Calculated properties

According to PBEsol ΔSCF on r2SCAN+rVV10 geometries, a surface Al atom (bonded to 3 N, and to As of the adsorbate; level with the adsorbate-free surface's top heavy atom; one of 2 alike) beside reacted AsH3 (split into AsH2 (on Al) and H (on N)) on clean (10-10)-oriented AlN surface (adsorbate coverage of 1.08 per nm²) (remark: its lab check passed, but had no case like this; its calibration, in a metal, may not carry over; other products may be lower) has an Al 2p3/2 core-level binding energy (CLBE, from the surface's pre-adsorption vacuum level, aligned to one measured peak) of 77.70 eV.

At the r2SCAN ΔSCF on r2SCAN+rVV10 geometries level, a surface Al atom (bonded to 6 Al, and to N of the adsorbate; 1.3 Å below the adsorbate-free surface's top heavy atom; one of 2 alike) beside reacted NF3 (split into N (on Al) and 3 × F (on Al)) on Al(111) (clean surface) (adsorbate coverage of 0.91 per nm²) (remark: its lab check passed, but had no case like this; other products may be lower) shows an Al 2p3/2 BE (vs. E_F, one-point calibration to experiment) of 72.86 eV, an aluminum 2p3/2 core-electron binding energy shift (ΔCEBE) from the same level in the substrate of 0.20 eV, an initial-state component of the Al 2p3/2 binding energy shift with respect to the substrate line of 0.19 eV and an Al 2p3/2 final-state shift vs. the substrate line of 0.01 eV.

According to r2SCAN ΔSCF on r2SCAN+rVV10 geometries, a surface Al atom (bonded to 3 O, and to Cl of the adsorbate; 0.7 Å above the adsorbate-free surface's top heavy atom) beside intact adsorbed WOCl4 on clean α-Al2O3(0001) slab (adsorbate coverage of 0.73 per nm²) (remark: its lab check passed, but had no case like this; partly dissociated, with a bond stretched by over 18%; its calibration, in a metal, may not carry over; at best metastable, as a reacted form is lower; a bond of the surface opens) has an Al 2p3/2 core-level binding energy (CLBE, from the surface's pre-adsorption vacuum level, aligned to one measured peak) of 79.32 eV.